Crystal; Symmetry; System; Method; Enthalpy of solution of Sn substituting for Si [eV]; E_sol(Sn_Si) at the solubility limit [eV]; Relaxation volume of Sn on the Si site [Å3]; Binding energy E_bind of the Sn–vacancy pair (Sn on the Si sublattice) [eV]
B27 TiSi; -; single tin impurity atom; r²SCAN; 1.46; 1.46; 10.9; 0.97
A15 Mo3Si; #223; single tin impurity atom; r²SCAN; 0.51; 0.51; 8.1; 0.33